First-principles data

[scalar-relativistic Hartree-Fock] an isolated pair of neutral Cl and Ag atoms, lowest electronic state found, head-on collision, by centre-of-mass energy (remark: not checked against measurements): distance of closest approach (at 1000 eV) = 0.568 Å, distance of closest approach (at 3000 eV) = 0.3864 Å